First-principles data

Y2Sc2BiSb (space group I4mm), 121Sb Mössbauer spectrum by r2SCAN+rVV10 => isomer shift (IS) at the Sb site relative to InSb 2.04 mm/s, Sb Mössbauer quadrupole coupling constant e²qQ -0.52 mm/s, antimony electric field gradient (V_zz) 1.19 ×10²¹ V/m², electric field gradient asymmetry η at the antimony nucleus 0.00
orthorhombic GaSbS (space group Cmc21), recoil-free γ-ray resonance absorption by antimony-121 by r2SCAN+rVV10 => isomer shift (IS) at the Sb site relative to InSb -2.65 mm/s, Sb Mössbauer quadrupole coupling constant e²qQ 5.02 mm/s, antimony electric field gradient (V_zz) -11.4 ×10²¹ V/m², electric field gradient asymmetry η at the antimony nucleus 0.64
orthorhombic strontium zinc bismuth antimonide (Sr2ZnBiSb) (space group Cmc21), recoil-free γ-ray resonance absorption by antimony-121 by r2SCAN+rVV10 => isomer shift (IS) at the Sb site relative to InSb 1.06 mm/s, Sb Mössbauer quadrupole coupling constant e²qQ 7.84 mm/s, antimony electric field gradient (V_zz) 17.9 ×10²¹ V/m², electric field gradient asymmetry η at the antimony nucleus 0.99
Pd4Ag3Sb (space group I4/mmm), 121Sb Mössbauer spectrum by r²SCAN => isomer shift (IS) at the Sb site relative to InSb 1.28 mm/s, Sb Mössbauer quadrupole coupling constant e²qQ -2.13 mm/s, antimony electric field gradient (V_zz) 4.87 ×10²¹ V/m², electric field gradient asymmetry η at the antimony nucleus 0.00
LaAuSb (space group P63/mmc), 121Sb Mössbauer spectrum by r2SCAN+rVV10 => isomer shift (IS) at the Sb site relative to InSb 1.17 mm/s, Sb Mössbauer quadrupole coupling constant e²qQ 5.42 mm/s, antimony electric field gradient (V_zz) -12.4 ×10²¹ V/m², electric field gradient asymmetry η at the antimony nucleus 0.00
hexagonal titanium platinum antimonide (Ti6PtSb2) (space group P-62m), recoil-free γ-ray resonance absorption by antimony-121 by r²SCAN => isomer shift (IS) at the Sb site relative to InSb 2.16 mm/s, Sb Mössbauer quadrupole coupling constant e²qQ -2.84 mm/s, antimony electric field gradient (V_zz) 6.47 ×10²¹ V/m², electric field gradient asymmetry η at the antimony nucleus 0.00
orthorhombic platinum indium antimonide (Pt3InSb2) (space group Cmcm), recoil-free γ-ray resonance absorption by antimony-121 by r²SCAN => isomer shift (IS) at the Sb site relative to InSb 0.19 mm/s, Sb Mössbauer quadrupole coupling constant e²qQ 0.25 mm/s
orthorhombic Na3SbO(PO4)2 (space group P212121), recoil-free γ-ray resonance absorption by antimony-121 by r²SCAN => isomer shift (IS) at the Sb site relative to InSb 8.76 mm/s, Sb Mössbauer quadrupole coupling constant e²qQ 3.78 mm/s, antimony electric field gradient (V_zz) -8.62 ×10²¹ V/m², electric field gradient asymmetry η at the antimony nucleus 0.18
tetragonal Rb2KSbS4 (space group I-42m), recoil-free γ-ray resonance absorption by antimony-121 by r2SCAN+rVV10 => isomer shift (IS) at the Sb site relative to InSb 2.78 mm/s, Sb Mössbauer quadrupole coupling constant e²qQ 0.17 mm/s, antimony electric field gradient (V_zz) -0.39 ×10²¹ V/m², electric field gradient asymmetry η at the antimony nucleus 0.00
monoclinic Ni8SbP2 (space group C2/m), recoil-free γ-ray resonance absorption by antimony-121 by r²SCAN => isomer shift (IS) at the Sb site relative to InSb 3.20 mm/s, Sb Mössbauer quadrupole coupling constant e²qQ -5.13 mm/s, antimony electric field gradient (V_zz) 11.7 ×10²¹ V/m², electric field gradient asymmetry η at the antimony nucleus 0.27
trigonal AcZrSbO6 (space group P-31c), recoil-free γ-ray resonance absorption by antimony-121 by r²SCAN => isomer shift (IS) at the Sb site relative to InSb 8.22 mm/s, Sb Mössbauer quadrupole coupling constant e²qQ -0.42 mm/s, antimony electric field gradient (V_zz) 0.96 ×10²¹ V/m², electric field gradient asymmetry η at the antimony nucleus 0.00
monoclinic Rh6BSb2 (space group C2/m), recoil-free γ-ray resonance absorption by antimony-121 by r²SCAN => isomer shift (IS) at the Sb site relative to InSb 1.88 mm/s, Sb Mössbauer quadrupole coupling constant e²qQ 2.66 mm/s, antimony electric field gradient (V_zz) -6.07 ×10²¹ V/m², electric field gradient asymmetry η at the antimony nucleus 0.21
monoclinic RaSb2F12 (space group C2), recoil-free γ-ray resonance absorption by antimony-121 by r2SCAN+rVV10 => isomer shift (IS) at the Sb site relative to InSb 9.76 mm/s, Sb Mössbauer quadrupole coupling constant e²qQ -0.96 mm/s, antimony electric field gradient (V_zz) 2.19 ×10²¹ V/m², electric field gradient asymmetry η at the antimony nucleus 0.78
orthorhombic calcium bismuth antimonide (Ca5Bi2Sb2) (space group Cmce), recoil-free γ-ray resonance absorption by antimony-121 by r2SCAN+rVV10 => isomer shift (IS) at the Sb site relative to InSb 0.69 mm/s, Sb Mössbauer quadrupole coupling constant e²qQ -19.34 mm/s, antimony electric field gradient (V_zz) 44.1 ×10²¹ V/m², electric field gradient asymmetry η at the antimony nucleus 0.07
tetragonal zirconium iron nickel antimonide (Zr2FeNiSb2) (space group I-42d), recoil-free γ-ray resonance absorption by antimony-121 by r²SCAN => isomer shift (IS) at the Sb site relative to InSb 2.78 mm/s, Sb Mössbauer quadrupole coupling constant e²qQ 2.14 mm/s, antimony electric field gradient (V_zz) -4.88 ×10²¹ V/m², electric field gradient asymmetry η at the antimony nucleus 0.84
V2CSb (space group P63/mmc), 121Sb Mössbauer spectrum by r²SCAN => isomer shift (IS) at the Sb site relative to InSb -0.03 mm/s, Sb Mössbauer quadrupole coupling constant e²qQ 11.46 mm/s, antimony electric field gradient (V_zz) -26.1 ×10²¹ V/m², electric field gradient asymmetry η at the antimony nucleus 0.00